compound  symmetry  system  functional  remark  result
CaNaAs  F-43m  keeping the NaCaP lattice  DFT-HSE06  -  electron effective mass 0.54 m0
GaAl6P4As3  R3m  -  B1WC  -  calculated E_g^dir 2.640 eV
HgCsN3O6  R3  -3% biaxial strain parallel to (0001)  DFT-PBEsol  doubtful: two programs disagree under PBEsol  electron effective mass 0.40 m0
Sc4RhAg3  P4/mmm  -  DFT-r2SCAN  -  N(E) within ~0.2 eV of E_F 0.779 states/eV per atom